formula, space group, system, method, site spin magnetisation (Voronoi-cell integration) [electrons]
c-silicon, -, "Zn_Si defect, charge -1, spin 1/2, about Cs symmetry, nucleus: Si with 4 Si at 2.36 Å, 5.94 Å from the atom with the most spin, mean of 2 alike", DD-PBE0 on HSE06 geometries, 0.030
4H-silicon carbide, P63mc, "Cr_Si defect, 4H polytype, charge +1, spin 1/2, on the hexagonal site of Si, about C1 symmetry, nucleus: Cr with 4 C at 1.89 to 1.90 Å, part of the defect and with the most spin", DD-PBE0 on HSE06 geometries, 1.159